Computed values

Task: estimate the transition-state theory on PBEsol with r2SCAN+rVV10's prefactor result for an isolated Zn adatom at the A-type step (square microfacet) of Au(111) (remark: the same calculation in r2SCAN+rVV10 missed its lab check on barriers).
Answer: hop-over (roll-over) step-descent rate per path at 25 °C 1.5e+09 s⁻¹, hop-over (roll-over) step-descent rate per path at 100 °C 6.8e+09 s⁻¹, hop-over (roll-over) step-descent rate per path at 250 °C 3.7e+10 s⁻¹ and hop-over (roll-over) step-descent rate per path at 400 °C 9.5e+10 s⁻¹

Q: What does transition-state theory on PBEsol with r2SCAN+rVV10's prefactor give for an individual Hf adatom at the Al(111) B-step with triangular microfacets (remark: the same calculation in r2SCAN+rVV10 missed its lab check on barriers; the adatom is metastable, as it's lower once it enters or rearranges the surface)?
A: The hop-over (roll-over) step-descent rate per path at 25 °C is 1.6e-05 s⁻¹, the hop-over (roll-over) step-descent rate per path at 100 °C is 0.043 s⁻¹, the hop-over (roll-over) step-descent rate per path at 250 °C is 340 s⁻¹ and the hop-over (roll-over) step-descent rate per path at 400 °C is 49000 s⁻¹.

Q: What does transition-state theory on PBEsol with r2SCAN+rVV10's prefactor give for an isolated Cu adatom at the A-type step (square microfacet) of Re(0001) (remark: the same calculation in r2SCAN+rVV10 missed its lab check on barriers)?
A: The hop-over (roll-over) step-descent rate per path at 25 °C is 610000 s⁻¹, the hop-over (roll-over) step-descent rate per path at 100 °C is 1.3e+07 s⁻¹, the hop-over (roll-over) step-descent rate per path at 250 °C is 4.2e+08 s⁻¹ and the hop-over (roll-over) step-descent rate per path at 400 °C is 2.9e+09 s⁻¹.

Task: estimate the transition-state theory on PBEsol result for Ru adatom at a close-packed Nb(110) step (remark: the same calculation in r2SCAN+rVV10 missed its lab check on barriers; the adatom is metastable, as it's lower once it enters or rearranges the surface).
Answer: hop-over (roll-over) step-descent rate per path at 25 °C 1.7e-14 s⁻¹, hop-over (roll-over) step-descent rate per path at 100 °C 2.8e-09 s⁻¹, hop-over (roll-over) step-descent rate per path at 250 °C 0.0024 s⁻¹ and hop-over (roll-over) step-descent rate per path at 400 °C 4.7 s⁻¹

Q: What does transition-state theory on RPBE with PBEsol's prefactor give for a single Nb adatom at a B step (with a triangular microfacet) of Pd(111) (remark: the same calculation in r2SCAN+rVV10 missed its lab check on barriers; the adatom is metastable, as it's lower once it enters or rearranges the surface; the slab's magnetism may be an artefact)?
A: The hop-over (roll-over) step-descent rate per path at 25 °C is 2.6e-09 s⁻¹, the hop-over (roll-over) step-descent rate per path at 100 °C is 4.5e-05 s⁻¹, the hop-over (roll-over) step-descent rate per path at 250 °C is 3.1 s⁻¹ and the hop-over (roll-over) step-descent rate per path at 400 °C is 1500 s⁻¹.

Q: What does transition-state theory on r2SCAN+rVV10 with PBEsol's prefactor give for an individual Ti adatom at the Rh(111) B-step with triangular microfacets (remark: this method missed its lab check on barriers; the slab's magnetism may be an artefact)?
A: The hop-over (roll-over) step-descent rate per path at 25 °C is 0.025 s⁻¹, the hop-over (roll-over) step-descent rate per path at 100 °C is 17 s⁻¹, the hop-over (roll-over) step-descent rate per path at 250 °C is 27000 s⁻¹ and the hop-over (roll-over) step-descent rate per path at 400 °C is 1.6e+06 s⁻¹.

Q: What does transition-state theory on r2SCAN+rVV10 with PBEsol's prefactor give for Ni adatom at a close-packed V(110) step (remark: this method missed its lab check on barriers; the adatom is metastable, as it's lower once it enters or rearranges the surface)?
A: The hop-over (roll-over) step-descent rate per path at 25 °C is 2.6e-11 s⁻¹, the hop-over (roll-over) step-descent rate per path at 100 °C is 1.1e-06 s⁻¹, the hop-over (roll-over) step-descent rate per path at 250 °C is 0.19 s⁻¹ and the hop-over (roll-over) step-descent rate per path at 400 °C is 160 s⁻¹.

Q: What does transition-state theory on r2SCAN+rVV10 give for a single Ti adatom at an A step (with a square microfacet) of Ir(111) (remark: this method missed its lab check on barriers)?
A: The hop-over (roll-over) step-descent rate per path at 25 °C is 0.41 s⁻¹, the hop-over (roll-over) step-descent rate per path at 100 °C is 160 s⁻¹, the hop-over (roll-over) step-descent rate per path at 250 °C is 150000 s⁻¹ and the hop-over (roll-over) step-descent rate per path at 400 °C is 6.6e+06 s⁻¹.